- AlInGaSb3 (space group P1, #1): PBE mixing energy relative to In2GaSb3 and Al2GaSb3 in the Cc structure 2.878 meV atom⁻¹
- AlIn3Ga2Sb6 (space group P1): HSE03 (remark: doubtful: it includes the strain energy of another functional's geometry) mixing energy relative to In2GaSb3 and Al2GaSb3 in the Cc structure 2.676 meV atom⁻¹